Simulation summary

amorphous Co65Ti35, melt-quenched, begun with parallel moments by LDA on PBEsol geometries (remark: a learned potential made the glass) → electronic density of states at the Fermi energy 1.1 states/(eV atom)
trimolybdenum silicide [Pm3̄n, No. 223], suspended (100)-oriented film, 0.18 nm in thickness,, 1 atomic layer, both faces Mo/Si-terminated by PBEsol + non-self-consistent spin-orbit coupling on rescaled r2SCAN geometries (remark: partly reconstructed from the ideal cut; functionals differ widely on its moments) → N(EF) 0.520 states/(eV atom)
Al₃Os₂ [I4/mmm, No. 139], suspended (110)-oriented film, 0.44 nm in thickness,, 2 atomic layers by r2SCAN → N(EF) 0.688 states/(eV atom)
RhSi [Pnma], free-standing 0.46 nm thick (010) film, 3 atomic layers by r2SCAN (remark: magnetic here, unlike the bulk, perhaps spuriously; functionals differ widely on its moments) → N(EF) 0.549 states/(eV atom)
hafnium disilicide [Cmcm, No. 63], suspended (001)-oriented film, 0.55 nm in thickness,, 3 atomic layers by r2SCAN → N(EF) 0.478 states/(eV atom)
copper dialuminide [I4/mcm, No. 140], randomly distributed substitutional Ga on Al sites, 24.8 per 100 lattice sites, or 37% of the Al sites by r2SCAN on PBEsol geometries → N(EF) 0.30 states/(eV atom)
tantalum monocarbide [Fm3̄m, No. 225], freestanding [111]-oriented nanowire, 0.43 nm in diameter,, 10 atoms per repeat, as Ta5C5 by r2SCAN (remark: partly reconstructed from the ideal cut; magnetic here, unlike the bulk, perhaps spuriously; another spin state competes; a lower magnetic state may have been missed) → N(EF) 0.188 states/(eV atom)
AlOs [Pm3̄m, No. 221], suspended (111)-oriented film, 3.03 nm in thickness,, 35 atomic layers, both faces Al-terminated by r2SCAN → N(EF) 0.710 states/(eV atom)
Ta2Si [I4/mcm], free-standing 0.98 nm diameter [001] nanowire, 24 atoms per repeat, as Ta16Si8 by PBEsol + non-self-consistent spin-orbit coupling on rescaled r2SCAN geometries (remark: partly reconstructed from the ideal cut; functionals differ widely on its moments; run without spin, though it may be magnetic) → N(EF) 1.11 states/(eV atom)
Ir [Fm-3m], randomly placed Rh atoms on Ir sites, 25.0 per 100 lattice sites by PBEsol → N(EF) 0.92 states/(eV atom)
Ta [Im-3m], randomly placed Mg atoms on Ta sites, 3.0 per 100 lattice sites by LDA on PBEsol geometries → N(EF) 1.2 states/(eV atom)
IrAl₃ [P6₃/mmc, No. 194], freestanding [101̄0]-oriented nanowire, 0.79 nm in diameter,, 24 atoms per repeat, as Al18Ir6 by r2SCAN → N(EF) 0.436 states/(eV atom)
AlPt [P2₁3, No. 198], suspended (100)-oriented film, 4.88 nm in thickness,, 40 atomic layers, both faces Al/Pt-terminated and cut 0.92 Å above the next Al/Pt layer by RPBE on rescaled r2SCAN geometries → N(EF) 0.156 states/(eV atom)
cobalt disilicide [Fm3̄m, No. 225], randomly distributed substitutional Ag on Co sites, 2.9 per 100 lattice sites, or 9% of the Co sites by r2SCAN on PBEsol geometries → N(EF) 0.27 states/(eV atom)
Nb3Al [Pm-3n], free-standing 0.49 nm thick (111) film, 7 atomic layers, both faces Al-terminated by PBEsol + non-self-consistent spin-orbit coupling on rescaled r2SCAN geometries → N(EF) 0.964 states/(eV atom)
nickel monoaluminide [Pm3̄m, No. 221], randomly distributed substitutional Mg on Al sites, 11.8 per 100 lattice sites, or 24% of the Al sites by PBEsol → N(EF) 0.47 states/(eV atom)
copper [Fm3̄m, No. 225], randomly distributed substitutional Mo on Cu sites, 2.9 per 100 lattice sites, begun with parallel moments by r2SCAN on PBEsol geometries (remark: this functional tends to overestimate metals' moments; relaxed without spin) → N(EF) 0.34 states/(eV atom)
ruthenium metal [P6₃/mmc, No. 194], randomly distributed substitutional Mo on Ru sites, 6.2 per 100 lattice sites by r2SCAN on PBEsol geometries → N(EF) 0.74 states/(eV atom)
Pt2Al3 [P-3m1], free-standing 1.06 nm thick (01-12) film, 15 atomic layers by PBEsol on rescaled r2SCAN geometries → N(EF) 0.272 states/(eV atom)
diplatinum silicide [I4/mmm, No. 139], freestanding [001]-oriented nanowire, 0.63 nm in diameter,, 12 atoms per repeat, as Pt8Si4 by PBEsol + non-self-consistent spin-orbit coupling on rescaled r2SCAN geometries → N(EF) 0.604 states/(eV atom)
PtAl2 [Fm-3m], free-standing 0.56 nm diameter [110] nanowire, 6 atoms per repeat, as Al4Pt2 by RPBE on rescaled r2SCAN geometries (remark: partly reconstructed from the ideal cut) → N(EF) 0.803 states/(eV atom)
niobium metal [Im3̄m, No. 229], random distribution of interstitial nitrogen, 6.0 per 100 lattice sites by PBEsol → N(EF) 1.1 states/(eV atom)
ruthenium aluminide [Pm3̄m, No. 221], randomly distributed substitutional Ga on Al sites, 25.0 per 100 lattice sites, or 50% of the Al sites by PBEsol → N(EF) 0.80 states/(eV atom)
Al₃Ru₂ [I4/mmm, No. 139], freestanding [110]-oriented nanowire, 0.63 nm in diameter,, 10 atoms per repeat, as Al6Ru4 by PBEsol on rescaled r2SCAN geometries → N(EF) 1.03 states/(eV atom)